Computed values

scalar-relativistic MP2 predicts that an isolated pair of neutral Be and Rb atoms (lowest electronic state found, classical scattering by the repulsive part of the potential, by centre-of-mass energy) (remark: not checked against measurements) has a momentum-transfer cross section (at 100 eV) of 2.44 Å², a momentum-transfer cross section (at 300 eV) of 1.21 Å², a momentum-transfer cross section (at 1000 eV) of 0.507 Å² and a momentum-transfer cross section (at 3000 eV) of 0.193 Å².

r²SCAN+rVV10 gives the reaction Ga* + NH3(g) → Ga(NH3)* at a top Ga atom (originally bonded to 5 F) on fivefold site of GaF3(01-12) (cell area 2.01 nm²) (remark: not checked against measurements) a reaction energy of the ligand's uptake of -2.54 eV.

CCSD(T)//ωB97X-D3(BJ) gives the gas-phase dissociative ionization e⁻ + InH3(NCMe) → InH2(NCMe) + H⁺ + 2 e⁻ (NCMe: acetonitrile) (remark: not checked against measurements) a thermochemical threshold energy at 0 K of 16.75 eV.

HSE06-D3(BJ)//r²SCAN+rVV10 predicts that tetrakis(dimethylamido)hafnium adsorbed on a full inhibitor layer of trimethoxy(propyl)silane (bound by Si(nPr)(OMe)3 + H* → SiC5H13O2* + CH4O; 2.0 per nm²), less one molecule per cell, on native oxide of tungsten, modeled as amorphous WO3 with 4.1 OH per nm² (supercell area of 1.46 nm²) (remark: not checked against measurements; one patch of a glass that a learned potential made) has a molecular adsorption energy (negative if bound) of -1.13 eV.

DFT (PBEsol) gives YVB4 [Pbam] (r2SCAN structure, axes c < a < b) a product ρλ of resistivity and mean free path (constant mean free path, along a) of 64.7 ×10⁻¹⁶ Ω m², a product ρλ of resistivity and mean free path (constant mean free path, along b) of 38.4 ×10⁻¹⁶ Ω m², a product ρλ of resistivity and mean free path (constant mean free path, along c) of 32.3 ×10⁻¹⁶ Ω m² and a product ρλ of resistivity and mean free path (constant mean free path, from the conductivity's mean over directions) of 41.4 ×10⁻¹⁶ Ω m².

r²SCAN+rVV10//rev-vdW-DF2 gives the reaction Sc(N(CH3)2)3* + H* → Sc(N(CH3)2)2* + HN(CH3)2* on Al/Sc-terminated Al3Sc(111) (remark: the same calculation in rev-vdW-DF2 missed its lab check; the saddle is only one stage's, and another may be higher; DFT didn't follow the whole path) an activation barrier from the separately adsorbed reactants of 1.06 eV.

LAK on r²SCAN geometries gives an In atom (neighbours O at 2.16, 2.18, 2.18, 2.25, 2.26 and 2.31 Å; nearest metal Zn at 3.03 Å; 4.94 Å from the defect) at an O vacancy (charge +1; the missing O was bonded to 1 In and 3 Zn; nearest metals Zn at 1.9 Å, In at 1.9 Å, Zn at 2.3 Å, Zn at 2.5 Å and Zn at 3.5 Å) in amorphous oxide with a metal composition of In:Ga:Zn = 1:1:2 (remark: a learned potential made the glass; this form is never the stable one in HSE06) a net s spin on the atom (in its PAW sphere) of 0.001 electrons, a net p spin on the atom (in its PAW sphere) of 0.001 electrons and a net d spin on the atom (in its PAW sphere) of 0.000 electrons.

DFT (PBEsol) gives Hf0.5Zr0.5O2 (polar orthorhombic, Pca2_1) co-doped with Gd on 6.25% and Ce on 3.12% of cation sites, with charge-compensating vacancies on 1.56% of the O sublattice (stress-free boundary conditions, one quasirandom Zr15Hf14Gd2CeO63 simulation cell, whole-cell polarization switching that swaps polar and spacer layers) (remark: not checked against measurements) a switching barrier of 42.3 meV per formula unit, an energy of the reversed state relative to the start, with the dopants left in place of 21.9 meV per formula unit and a spontaneous polarization (half the charge switched along c) of 46.1 μC/cm².

r²SCAN+rVV10 gives the band of the symmetric B-H stretch of BH2 bonded to Ge (one mode per cell) at the reacting site after the step BH3(g) → BH2* + H* (at neighbouring atoms of two dimers in one row (bare Si and bare Ge)) on silicon (001) (clean, 2x1 reconstruction) (simulation cell of 2.4 nm²) (remark: the product may have lower forms) a mean length of the stretching bonds of 1.191 Å and a Cartesian force constant between the bond's two atoms (along the bond) of 22.7 eV/Å².

ωB97M-V//ωB97X-D3(BJ) gives the gas-phase ion-pair formation e⁻ + V(OMe)2 → V(OMe)⁺ + OCH3⁻ + e⁻ (remark: not checked against measurements) a thermochemical threshold energy at 0 K of 9.67 eV.

PBE0-D3(BJ) on r²SCAN+rVV10 geometries gives one NO molecule in amorphous hydrogenated silicon nitride (SiN:H) with 20 atomic percent hydrogen (simulation cell Si44N62H26) (deepest energy well in a single cell, centered 2.97 Å from the closest atom of the undisturbed matrix, with a closest contact of 2.44 Å between N and H) (remark: not checked against measurements; the glass is a bond-switching model; the search can miss sites where the gas takes an electron or reacts; a lower site may be missing) a solution energy (from the free gas, negative if bound) of -0.39 eV.

ωB97M-V/SMD//B3LYP-D4 gives the transition state in the aqueous cleavage of the Si-Si bond of SiH3-SiH3 (a cluster model of silicon) by two HF (3 further explicit waters, etchant at 1 mol/L, its parts already together, direct path with no adduct; at this point: Si-F forms, Si-Si breaks and 5 H transfers) a Si-Si Wiberg bond order (bond to the leaving group) of 0.31, an intrinsic atomic orbital charge on the central Si of 0.94 e, an intrinsic atomic orbital charge on the leaving Si of -0.10 e and a Si-F Wiberg bond order (forming bond) of 0.50.